Task: estimate the r²SCAN+rVV10 result for PbIBr (P-3m1).
Answer: density 5.94 g/cm³, energy above competing phases 24 meV/atom and cohesive energy 2.88 eV/atom

Task: estimate the r2SCAN result for CsBaAu4 (P6/mmm).
Answer: density 9.46 g/cm³, energy above competing phases 1 meV/atom, cohesive energy 3.30 eV/atom and states at Fermi level 0.25 per eV per atom

Q: What does r²SCAN+rVV10 give for GeS₂ (P4₂/nmc)?
A: The density is 3.42 g/cm³ and the cohesive energy is 3.78 eV/atom.
Experiment gives GeS2 (phase not stated) a density of 2.9 g/cm³ and a cohesive energy of 3.63 eV per atom (heats of formation).

Q: What does r2SCAN give for ZnSnF₆ (R-3)?
A: The density is 4.66 g/cm³, the energy above competing phases is -78 meV/atom and the cohesive energy is 3.94 eV/atom.

Task: estimate the r2SCAN result for MgMoO4·H2O (C2/c).
Answer: density 3.13 g/cm³, energy above competing phases 13 meV/atom and cohesive energy 4.92 eV/atom

Q: What does r²SCAN+rVV10 give for CsGeF₃ (R3m)?
A: The density is 4.29 g/cm³, the energy above competing phases is 103 meV/atom and the cohesive energy is 4.15 eV/atom.

Q: What does r2SCAN give for La₄NiN (Cmcm)?
A: The density is 6.61 g/cm³ and the cohesive energy is 4.76 eV/atom.

Q: What does r2SCAN give for Na₂MoO₄ (C2/m)?
A: The density is 3.41 g/cm³ and the cohesive energy is 4.92 eV/atom.
Experimentally, Na2MoO4 (Fd-3m) has a density of 3.5 g/cm³.

Task: estimate the r²SCAN+rVV10 result for rhombohedral BiAlO3 (R3c).
Answer: density 8.58 g/cm³, energy above competing phases 30 meV/atom and cohesive energy 5.31 eV/atom
In the lab, it shows a density of 8.201 g/cm³ (perovskite, from unit-cell volume).

Task: estimate the r2SCAN result for Co2NiGa3 (R3m).
Answer: density 8.18 g/cm³, energy above competing phases 39 meV/atom, cohesive energy 4.00 eV/atom and states at Fermi level 0.33 per eV per atom

Q: What does r²SCAN+rVV10 give for HgCd2Cl6 (R-3m)?
A: The density is 4.73 g/cm³, the energy above competing phases is 10 meV/atom and the cohesive energy is 2.48 eV/atom.

Task: estimate the r2SCAN result for Mg8Pt4B (Fd-3m).
Answer: density 7.13 g/cm³, energy above competing phases -11 meV/atom, cohesive energy 3.98 eV/atom and states at Fermi level 0.20 per eV per atom